DFT results

Within r²SCAN+rVV10 on rescaled r²SCAN geometries, H at a vacancy trap on the Co sublattice of CoSi (cobalt monosilicide) (P213) (hydrogen with 2 Co and 1 Si in its coordination shell) (remark: not checked against measurements) is found to have a binding energy Eb between the vacancy and the H interstitial (zero-point vibrations omitted, positive if binding is favourable) of 0.24 eV and an Eb(H–vacancy) for interstitial H (positive = bound, incl. r²SCAN ZPE) of 0.26 eV.